DFT results

Compound, Space group, System, Theory, Remark, Result
a 6-layer stack of WS2 in AbA CaC BcB CaC AbA BcB stacking, -, "sites lettered from the bottom, anions in capitals", rev-vdW-DF2, not checked against measurements; this method probably binds layers somewhat too strongly, interlayer binding energy (per interface) 22.57 meV/Å²
amorphous indium-zinc oxide (2:1 In:Zn), -, "O atom (neighbours Zn at 2.02 Å (which has 4 O), In at 2.10 Å (5 O), In at 2.14 Å (4 O), In at 2.19 Å (6 O)), defect-free, quenched sample 6, 1 eV broadening, energy scale calibrated to ZnO's measured peak", r²SCAN with a full core hole, such values missed their lab check; a learned potential made the glass, onset of the O K-edge absorption (where the cross-section reaches 0.25 Mb) 532.05 eV; centroid of the O K-edge absorption (over 528 to 548 eV) 538.18 eV; peak energy of the O K-edge absorption (1st of 3 peaks) 533.9 eV; peak energy of the O K-edge absorption (2nd of 3 peaks) 536.7 eV; peak energy of the O K-edge absorption (3rd of 3 peaks) 538.2 eV
monoclinic HfO2, P21/c, "Ba on Hf's site next to F on O's site, charge 0, spin 1/2, on the O site with 3 Hf at a mean 2.08 Å, about C1 symmetry, nucleus: Ba with 1 F at 2.40 Å and 7 O at 2.40 to 3.25 Å, part of the defect, 4.43 Å from the atom with the most spin", DD-PBE0 on HSE06 geometries, this charge is never the stable one; the isotropic part lacks core polarization, isotropic ¹³⁷Ba hyperfine coupling a 84.4 MHz; axial ¹³⁷Ba hyperfine coupling b (A∥ = a + 2b) 27.9 MHz
clean (110) surface of GaP, -, "reaction H2O(g) → OH* + H* (dissociative adsorption; OH goes to the Ga atom and H to the P atom) at two bonded surface atoms (bare Ga and bare P), 1.25 nm² cell", transition-state theory on rev-vdW-DF2//r²SCAN+rVV10, r2SCAN+rVV10 missed its lab check on barriers, "log10 of the rate of crossing the barrier in s⁻¹ (from the gas at 1 Torr, per free site, 400 °C) -0.9; log10 of the rate of crossing the barrier in s⁻¹ (from the gas at 1 Torr, per free site, 550 °C) -0.3; log10 of the rate of crossing the barrier in s⁻¹ (from the gas at 1 Torr, per free site, 700 °C) 0.2; log10 of the rate constant of crossing the barrier in s⁻¹ (from the adsorbed state, 400 °C) 3.2; log10 of the rate constant of crossing the barrier in s⁻¹ (from the adsorbed state, 550 °C) 5.1; log10 of the rate constant of crossing the barrier in s⁻¹ (from the adsorbed state, 700 °C) 6.3"
LiNbO₃, R3c, "LiNbO3-type structure, in compression along [0001], other stresses relaxed", r2SCAN, on a k-mesh that may miss the band edges; past the first instability in r2SCAN, theoretical band gap (at 16% compressive strain) 3.58 eV
"(010) face of orthorhombic NiSi (Pnma, b shortest), initially bare, with nitrogen adsorbed at an areal density of 10.6 atoms nm⁻²", -, "reaction N(g) → N(surface), 1.13 nm² cell", r²SCAN+rVV10, "not checked against measurements; a rebuilt layer, which a real surface needn't reach; the starting surface has a lower form", mean reaction energy (from zero up to this coverage) -5.78 eV
ordered Hf₀.₅Zr₀.₅O₂, Pc, "Y–H defect pair (Y_Zr–Hᵢ), net spin 0 μB at charge 0 and 1 μB at charge -1", HISS + one-dimensional multiphonon theory with HSE06 coupling, "one charge is never the lowest (negative U); from an extrapolated curve; such values missed their lab check badly, and real capture can be far faster", direct multiphonon capture cross-section at 300 K (electron capture at charge 0) 4e-16 cm²
the reaction Pt(CH2CHCH2)2* + O* → Pt(CH2CHCH2)(CH2CHCH)* + OH* on Pt(111), -, -, optB88-vdW//rev-vdW-DF2, this method puts whole depositions too far uphill, reaction energy (each species adsorbed separately) 0.09 eV
hydroxylated α-Al₂O₃(0001) surface with 15.3 bridging OH groups per nm², -, "band of the bend of OH bonded to two Al and Zn (mixed with the bend of OH bonded to two Al; the highest in wavenumber of 3 such; one mode per cell) at the reacting site after the step O-SiMe3* + ZnEt2 → O-ZnEt* + SiMe3Et (earlier: SiMe3(NMe2) binds at O-H and loses NMe2 as HNMe2), 1.4 nm² cell", r²SCAN+rVV10, such values missed their lab check in r2SCAN+rVV10; the product may have lower forms, harmonic wavenumber 1117 cm-1; harmonic wavenumber with D in place of H 812 cm-1
α-cristobalite SiO2(101) with 4.9 single silanols per nm², -, "band of the antisymmetric deformation of CH3 bonded to Hf (2 modes per cell) at the reacting site after the step O-H* + Hf(MeCp)2Me(OMe) → O-Hf(MeCp)2Me* + MeOH, 1.6 nm² cell", r²SCAN+rVV10, not checked against measurements; the product may have lower forms, "infrared intensity (per cell, field normal to the surface) 2.5 km/mol"
perovskite compound GdScO₃, -, "(111) film at 0% biaxial strain, space group P21/c", r²SCAN+rVV10, not checked against measurements; functionals give different space groups; 4f levels left out, theoretical band gap 4.87 eV
AlI3 adsorbed on Al-terminated Al3Ti(110) precovered with 3.6 CH3CH(CH3)O per nm², -, 1.4 nm² cell, r²SCAN+rVV10//rev-vdW-DF2, "the same calculation in rev-vdW-DF2 missed its lab check on clean surfaces; the layer rearranges into a higher form than its reference, and a lower one may exist; an adsorbed state may be short-lived; it may split as it lands", adsorption energy (negative if bound) -1.20 eV; change in adsorption energy from the clean surface (positive if weaker) 1.27 eV